Task: estimate the r²SCAN+rVV10 result for (SiO₂)₀.₅₅₄(CaO)₀.₄₄₆ glass (remark: a learned potential made the glass).
Answer: vibrational specific heat (harmonic, T = 500 K) 0.909 J/(g K) and vibrational specific heat (harmonic, T = 600 K) 0.956 J/(g K)

Task: estimate the r²SCAN+rVV10 result for Si₀.₆₄H₀.₂₇N₀.₀₉ glass (mass density 2.388 g cm⁻³) (remark: a learned potential made the glass).
Answer: vibrational specific heat (harmonic, T = 100 K) 0.297 J/(g K), vibrational specific heat (harmonic, T = 150 K) 0.468 J/(g K), vibrational specific heat (harmonic, T = 200 K) 0.611 J/(g K), vibrational specific heat (harmonic, T = 250 K) 0.724 J/(g K), vibrational specific heat (harmonic, T = 300 K) 0.811 J/(g K) and vibrational specific heat (harmonic, T = 400 K) 0.930 J/(g K)